- vacuum-separated ZrO2 (111) slab containing 5 cation planes and constructed from the non-centrosymmetric orthorhombic structure (space group Pca2_1), polar axis c, at +1.5% biaxial strain, bare: r2SCAN+rVV10 (remark: not checked against measurements) ⟨M–O⟩ bond length of 2-coordinated O at the positive polar (P⁺) termination 2.03 angstrom, average q_Bader of O bound to 2 cations (P+ face) -1.29 e, ⟨M–O⟩ bond length of 3-coordinated O at the positive polar (P⁺) termination 2.16 angstrom, average q_Bader of O bound to 3 cations (P+ face) -1.34 e, ⟨M–O⟩ bond length of 4-coordinated O at the positive polar (P⁺) termination 2.20 angstrom, average q_Bader of O bound to 4 cations (P+ face) -1.35 e
- a free-standing (100) film of 4 cation layers cut from polar orthorhombic (Pca21) HfO2, polar axis c, bare: r2SCAN+rVV10 (remark: not checked against measurements) mean surface M–(μ_2-O) bond distance 2.01 angstrom, average Bader charge on surface O atoms bonded to 2 cations -1.27 e, mean surface M–(μ_3-O) bond distance 2.08 angstrom, average Bader charge on surface O atoms bonded to 3 cations -1.31 e, mean surface M–(μ_4-O) bond distance 2.23 angstrom, average Bader charge on surface O atoms bonded to 4 cations -1.33 e
- antipolar Pbca Hf0.5Zr0.5O2 (210) slab in vacuum (8 cation layers), indexed on a 10.0 × 5.2 × 5.1 Å cell, Hf and Zr in alternate planes, bare: r2SCAN+rVV10 (remark: not checked against measurements) mean cation–O bond length for 2-coordinate O on the higher-vacuum-level side 1.99 angstrom, average net Bader charge of O with 2 cation neighbors at the face with the higher E_vac -1.26 e, mean cation–O bond length for 3-coordinate O on the higher-vacuum-level side 2.11 angstrom, average net Bader charge of O with 3 cation neighbors at the face with the higher E_vac -1.31 e
- (001) slab in vacuum with 5 cation layers cleaved from bulk α-PbO2-type GeO2 (space group Pbcn), indexed on a 4.3 × 5.3 × 4.8 Å cell, bare: r2SCAN+rVV10 (remark: not checked against measurements) mean surface M–(μ_2-O) bond distance 1.77 angstrom, average Bader charge on surface O atoms bonded to 2 cations -1.18 e, mean surface M–(μ_3-O) bond distance 1.90 angstrom, average Bader charge on surface O atoms bonded to 3 cations -1.27 e
- free-standing TiO2(100) thin film (rutile, P42/mnm, 6 cation layers), 2×2 cell, with 2 × (O added as a peroxide) on each face per 54 Å² cell: r2SCAN+rVV10 (remark: not checked against measurements) mean surface M–(μ_2-O) bond distance 1.83 angstrom, average Bader charge on surface O atoms bonded to 2 cations -1.04 e, mean surface M–(μ_3-O) bond distance 1.98 angstrom, average Bader charge on surface O atoms bonded to 3 cations -1.20 e, mean bond length of peroxide O bound to 2 cations (at the surface) 2.04 Å, mean Bader charge of peroxide O bound to 2 cations (at the surface) -0.56 e